First-principles data

r2SCAN meta-GGA gives wurtzite AlN with Mg on 16.7% of the cation sites and Ti on 16.7% of the cation sites ((0001) film at +3% biaxial strain, one quasi-random Al32Mg8Ti8N48 cell, uniform polarization reversal through the layered hexagonal structure) (remark: not checked against measurements) a switching barrier of 78.6 meV per formula unit, an energy of the reversed state relative to the start, with the dopants left in place of -1.7 meV per formula unit and a spontaneous polarization (half the charge switched along c) of 106.6 μC/cm². rev-vdW-DF2 gives the band of the torsion of CH3 bonded to C (mixed with the Hf-N stretch of N bonded to two C and Hf; one mode per cell) at the reacting site after the step (O)2Hf(NEtMe)2* + H2O → (O)2Hf(NEtMe)(OH)* + HNEtMe (earlier: Hf(NEtMe)4 binds at O-H and loses NEtMe as HNEtMe, then the grafted group loses NEtMe as HNEtMe to another O-H) on a-SiO2 surface at a coverage of 4.1 OH/nm² (cell covering 1.5 square nanometres) (remark: not checked against measurements; one small patch, and a learned potential made the glass; the product may have lower forms) an infrared intensity (per cell, field normal to the surface) of 0.1 km/mol. r2SCAN meta-GGA predicts that an O vacancy near the interface of amorphous Al2O3 on the (001) surface of bixbyite In2O3 (1.1 Å into the amorphous Al2O3 from interface 2, at a site bonded to 3 Al + 1 In, Fermi level at the VBM of bixbyite In2O3, against O2 molecules) (remark: one site in one model; not checked against measurements) has a formation energy (charge 0) of 5.55 eV. LAK on r2SCAN geometries gives an O atom (bonded to 2 Ga and 2 Zn; to 2 Ga and 1 Zn without the defect; 3.68 Å from the defect) at interstitial H (charge -1; as a hydroxyl; nearest metals Zn at 2.3 Å, Zn at 2.4 Å, Ga at 2.6 Å, Zn at 2.9 Å and Ga at 2.9 Å) in a-Ga-Zn-O (cation ratio Ga:Zn = 1:1) (remark: such values missed their lab check; a learned potential made the glass; metals trap two of the electrons; includes a lasting rearrangement of the glass; the sign means little, as η is near 1) a quadrupole coupling C_Q of ¹⁷O of 3.45 MHz. ωB97X-D3(BJ) predicts that the gas-phase adduct of GeCl4 with HN(CH3)2 preceding protonolysis to GeCl3N(CH3)2 and HCl (singlet state) has a H-Cl distance (bond that the reaction forms) of 2.84 Å and a H-Cl Mayer bond order (bond that the reaction forms) of 0.00. PBE0-D4//rev-vdW-DF2 predicts that the sublimation 1/2 Mg2(thd)2(dmamp)2(s) → MgC17H33NO3(g) (P-1 phase, molecular solid, 1 formula unit in each primitive cell) (remark: the same calculation in rev-vdW-DF2 missed its lab check on differences between like compounds) has a sublimation enthalpy at 298 K of 188.3 kJ/mol. RPBE//rev-vdW-DF2 gives the reaction C2H4* → CH2CH* + H* on Rh(100) (remark: not checked against measurements) a reaction energy (each species adsorbed separately) of 0.02 eV. r2SCAN meta-GGA predicts that an O atom (bonded to 3 Ga; 2.93 Å from the defect) at an O vacancy holding two H (charge 0; as two H on metals; the missing O was bonded to 3 Ga; nearest metals Ga at 1.9 Å, Ga at 2.2 Å, Ga at 2.6 Å, Ga at 2.7 Å and Ga at 2.9 Å) in non-crystalline Ga2O3 (remark: such values missed their lab check; a learned potential made the glass) has a quadrupole coupling C_Q of ¹⁷O of 4.94 MHz and a field-gradient asymmetry η of 0.28. RPBE//rev-vdW-DF2 gives CNH(ads) → CN(ads) + H(ads) on Al-terminated NiAl(100) (remark: not checked against measurements) a reaction energy (each species adsorbed separately) of 0.13 eV. HISS gives interstitial hydrogen close to the interface of o-Hf0.5Zr0.5O2(100) with amorphous Al2O3 (on the a-Al2O3 side, 2.1 Å from interface 2, bonds: 1 O at charge +1, 1 Al at charge -1) (remark: one site in one model; a metastable level in HSE06; the same calculation in HSE06 missed its lab check) a transition level above valence band of orthorhombic Hf0.5Zr0.5O2 (+1/0) of 6.40 eV and a transition level above valence band of orthorhombic Hf0.5Zr0.5O2 (0/-1) of 2.79 eV. DD-PBE0 on HSE06 geometries predicts that the Al_Sn–Nb_Sn pair in tetragonal rutile tin dioxide (charge +1, spin 1/2, about Cs symmetry, nucleus: Sn with 6 O at 2.05 to 2.10 Å, 4.63 Å from the atom with the most spin, mean of 2 alike) (remark: the isotropic part lacks core polarization) has an isotropic ¹¹⁹Sn hyperfine coupling a of 28.4 MHz and an axial ¹¹⁹Sn hyperfine coupling b (A∥ = a + 2b) of -1.59 MHz. DFT (PBEsol) predicts that Mg_1 on clean TiC(100) (unreacted on the surface) (remark: the same calculation in r2SCAN+rVV10 missed its lab check) has a binding energy against the free atom (positive if bound) of 0.98 eV.